Calculations on Li2Cd2NP [R3m, rhombohedral] with GGA-PBEsol yield a mass density of 5.100 g/cc, an avg. NN distance rNN of 2.328 angstrom, a unit-cell edge length a of 4.060 angstrom, a c-axis length of 19.41 angstrom and an average first-shell bond length around the Cd site of 2.599 angstrom.